{"compound": "clean Rh(111) surface", "system": "surface Rh atom (bonded to 9 Rh, and to N and Hf of the adsorbate; 0.2 Å above the adsorbate-free surface's top heavy atom; one of 2 alike) beside the adsorbed product of the step Hf(NMe2)4 → Hf(NMe2)3* + NMe2*, surface coverage 1.01 nm⁻²", "method": "RPBE ΔSCF on r²SCAN+rVV10 geometries", "remark": "its lab check passed, but had no case like this; the product may have lower forms", "Rh 3d5/2 binding energy (referenced to the Fermi level, calibrated to one measured line) [eV]": 307.11, "Rh 3d5/2 CLS relative to the substrate component [eV]": -0.11}